DFT results

Compound & Space group & Method & Result \\
\hline
Heusler Ru2TaGa & Fm-3m, cubic & r2SCAN+rVV10 & volume 14.4 Å³/atom \\
La2 Ru1 Sc1 & Pnma, orthorhombic & PBEsol & magnetic moment 0.00 μB/atom \\
Rh1 Sc6 Te2 & P-62m, hexagonal & r2SCAN & density 5.25 g/cm³; energy above competing phases -6 meV/atom; cohesive energy 4.66 eV/atom; states at Fermi level 0.91 per eV per atom \\
B8 C2 Mo4 Ti3 & Immm, orthorhombic & r2SCAN & volume 9.3 Å³/atom \\